Computed values

## SnGe3Se4 (space group Pmmm)
rSCAN results
reflectivity R(λ = 589 nm): 67.50 %
589 nm refractive index: 5.409
k at 589 nm: 5.049
193 nm refractive index: 0.833
k at 193 nm: 1.365

## Sn2IrCd (space group No. 63)
DFT-r2SCAN results
reflectivity R(λ = 589 nm): 52.94 %
589 nm refractive index: 3.711
k at 589 nm: 3.058
193 nm refractive index: 1.060
k at 193 nm: 2.476

## Ba2Ag4CuGe3 (space group P-4m2), +1% biaxial strain in the (001) plane
DFT-PBEsol results
reflectivity R(λ = 589 nm): 56.20 %
589 nm refractive index: 2.128
k at 589 nm: 3.107
193 nm refractive index: 1.125
k at 193 nm: 1.792

## Sn2MgSrSe4 (space group No. 65)
r2SCAN-L results
reflectivity R(λ = 589 nm): 49.44 %
589 nm refractive index: 3.823
k at 589 nm: 2.643
193 nm refractive index: 1.535
k at 193 nm: 1.804

## W2MoS2Se2Te2 (space group P3m1)
rev-vdW-DF2 results
reflectivity R(λ = 589 nm): 40.42 %
589 nm refractive index: 4.284
k at 589 nm: 0.917
193 nm refractive index: 1.752
k at 193 nm: 2.060

## CoCuLuP2 (space group No. 119)
DFT (LDA) results
reflectivity R(λ = 589 nm): 48.14 %
589 nm refractive index: 3.003
k at 589 nm: 2.672
193 nm refractive index: 2.127
k at 193 nm: 2.088

## 8H-SiC (space group P63mc)
G0W0+BSE results
reflectivity R(λ = 589 nm): 21.08 %
589 nm refractive index: 2.697
experimental value: SiC (moissanite): refractive index = 2.65 (single crystal, synthetic gemstone)

## GaInTi6N2 (space group No. 123)
vdW-DF2 results
reflectivity R(λ = 589 nm): 58.61 %
589 nm refractive index: 3.679
k at 589 nm: 3.696
193 nm refractive index: 0.824
k at 193 nm: 2.116

## Al4HfSc (space group No. 216)
MN12-L results
reflectivity R(λ = 589 nm): 63.16 %
589 nm refractive index: 4.181
k at 589 nm: 4.307
193 nm refractive index: 1.357
k at 193 nm: 2.677

## Ga2Ca3O6 (space group No. 139)
evGW0@r2SCAN results
reflectivity R(λ = 589 nm): 8.801 %
589 nm refractive index: 1.844
k at 589 nm: 0.000
193 nm refractive index: 2.131
k at 193 nm: 0.177

## AlAu5NiRu (space group No. 25), lattice fixed to that of RuNiCu5Al
DFT-r2SCAN results
reflectivity R(λ = 589 nm): 60.97 %
589 nm refractive index: 2.766
k at 589 nm: 3.763
193 nm refractive index: 1.777
k at 193 nm: 1.545

## GaSb3S3Te3 (space group No. 6), uniaxial strain ∥ [010]: -1.5%, transverse dimensions constant
MS-B86bl results
reflectivity R(λ = 589 nm): 55.29 %
589 nm refractive index: 4.524
k at 589 nm: 3.155
193 nm refractive index: 1.271
k at 193 nm: 1.782

## MgTiCdGa (space group Pmmm), -1.5% biaxial strain in the (010) plane
vdW-DF2 results
reflectivity R(λ = 589 nm): 51.87 %
589 nm refractive index: 3.872
k at 589 nm: 2.906
193 nm refractive index: 0.401
k at 193 nm: 2.159

## BiRu2O6 (space group No. 162), +3% equibiaxial strain in (0001)
OFR2 results
reflectivity R(λ = 589 nm): 23.78 %
589 nm refractive index: 2.585
k at 589 nm: 0.845
193 nm refractive index: 2.096
k at 193 nm: 1.647

## D022 NbPd3 (space group I4/mmm), +2.4% biaxial strain in the (001) plane
DFT-PBEsol results
reflectivity R(λ = 589 nm): 56.03 %
589 nm refractive index: 5.279
k at 589 nm: 2.933
193 nm refractive index: 0.900
k at 193 nm: 2.274

## CuThPO (space group No. 129)
DFT-PBEsol results
reflectivity R(λ = 589 nm): 43.26 %
589 nm refractive index: 4.361
k at 589 nm: 1.417
193 nm refractive index: 2.527
k at 193 nm: 2.220